Computed values

We ran revPBE+D3 on a neutral vacant tellurium site (site 2 of 4) in Cd3SeTe2 [P3m1] (36-atom cell, chemical potentials of the pure elements) and found that its formation energy is 1.98 eV.
When the (11-20) surface of InGaSb2 [P3m1] (4.4 Å film) is calculated with PBEsol, the E_surf is 0.38 J/m^2.
When a sheet of Janus SnSSe [P3m1] (1 layer) is calculated with rev-vdW-DF2, the electron effective mass is 0.35 m_e.
We ran HSE06@PBE on the (001) surface of monoclinic ZrO2 [P21/c] (5.2 Å film) and found that its CBM depth below vacuum is 2.46 eV. In experiments on ZrO2 (phase not stated), the electron affinity is 2.07 eV.
When a sheet of Janus PtSSe [P3m1] (1 layer) is calculated with PBE+D3(BJ), the cleaving energy is 0.64 J/m^2.
We ran r²SCAN on Si2GeSn [P3m1] and found that its density of states within about 0.4 eV of the Fermi energy is 0.073 states/eV per atom.
When the (001) NiFe surface [Pmma] (t_film = 8.6 Å) is calculated with PBEsol, the E_surf is 2.43 J/m^2.
When a freestanding sheet of r-boron nitride [R3m] (4 ML) is calculated with PBE (remark: doubtful), the CBM depth below vacuum is 1.40 eV. Experiment gives BN (cubic, F-43m) an electron affinity of -0.3 eV.
We ran PBEsol on a carbon-for-boron substitution in hexagonal rhenium diboride (1 out of 16) and found that its a-axis length is 2.889 Å, its unit cell dimension c is 7.450 Å, its average distance from the impurity site to the 3 nearest atoms is 1.783 Å and its atomic volume change ΔΩ/Ω_0 is -0.620 %.
We ran HSE06@PBE on SnPtS2Se2 [C2/m] and found that its calculated direct band gap is 1.538 eV.
We ran PBE on MgZn3Se4 [Pm-3m] (remark: doubtful) and found that its density of states within about 0.4 eV of the Fermi energy is 0.189 states/eV per atom.
When the (100) surface of Al2PAs [Pmn21] (7.9 Å film) is calculated with PBEsol, the VBM depth below vacuum is 5.59 eV.